Q: What does rev-vdW-DF2 give for the Si_Ru defect 4.6 Å below the Ru(10-10) surface (remark: this method missed its lab check on pure metals)?
A: The substitution energy E_sub (Si on the Ru site, elemental solid reference states) is -0.29 eV.

Task: estimate the rev-vdW-DF2 result for Mo in place of one Si atom 0.3 Å below the Si-terminated C49-TiSi2(021) surface (axes a < c < b) (remark: this method missed its lab check on pure metals; the real surface would probably be partly covered by its own adatoms).
Answer: substitution energy E_sub (Mo on the Si site, elemental solid reference states) 1.95 eV and solute segregation energy (zero at the corresponding site 5.1 Å deep, negative where this site is more stable) -0.23 eV

Q: What does BEEF-vdW on rescaled rev-vdW-DF2 geometries give for Pt in place of one Mo atom 2.3 Å below the stepped Mo(321) surface (remark: the same calculation in rev-vdW-DF2 missed its lab check on pure metals)?
A: The substitution energy E_sub (Pt on the Mo site, elemental solid reference states) is 0.73 eV and the solute segregation energy (zero at the corresponding site 4.0 Å deep, negative where this site is more stable) is 0.39 eV.

Q: What does RPBE on rescaled rev-vdW-DF2 geometries give for one Nb atom replacing one Si atom 0.5 Å under the Si-terminated (112) face of MoSi₂ in its tetragonal form (Nb relaxes off the site) (remark: the same calculation in rev-vdW-DF2 missed its lab check on pure metals)?
A: The substitution energy E_sub (Nb on the Si site, elemental solid reference states) is 0.94 eV and the solute segregation energy (zero at the corresponding site 4.4 Å deep, negative where this site is more stable) is -0.59 eV.

Q: What does RPBE on rescaled rev-vdW-DF2 geometries give for Rh(111) with one top-layer Rh atom replaced by I (I relaxes off the site) (remark: the same calculation in rev-vdW-DF2 missed its lab check on pure metals)?
A: The ΔE for host + HI(g) → host with I replacing one Rh + ½ H₂(g) + Rh(s) is -0.41 eV and the solute segregation energy (zero at the corresponding site 4.3 Å deep, negative where this site is more stable) is -3.22 eV.

Task: estimate the RPBE on rescaled rev-vdW-DF2 geometries result for Si in place of one Cu atom 5.4 Å below the Cu(100) surface (remark: the same calculation in rev-vdW-DF2 missed its lab check on pure metals).
Answer: substitution energy E_sub (Si on the Cu site, elemental solid reference states) -0.24 eV

Task: estimate the RPBE on rescaled rev-vdW-DF2 geometries result for one arsenic atom incorporated on the nickel sublattice of NiSi at 3.3 Å below the Ni/Si-terminated (010) face (axes b < a < c) (remark: the same calculation in rev-vdW-DF2 missed its lab check on pure metals).
Answer: ΔE for host + AsH₃(g) → host with As replacing one Ni + 3/2 H₂(g) + Ni(s, ferromagnetic) 2.92 eV and solute segregation energy (zero at the corresponding site 5.0 Å deep, negative where this site is more stable) -0.13 eV

Q: What does rev-vdW-DF2 give for one arsenic atom incorporated on the cobalt sublattice of CoSi at 4.3 Å below the Co/Si-terminated (100) face (remark: this method missed its lab check on pure metals; the clean slab may be magnetic)?
A: The ΔE for host + AsH₃(g) → host with As replacing one Co + 3/2 H₂(g) + Co(s, ferromagnetic) is 3.60 eV.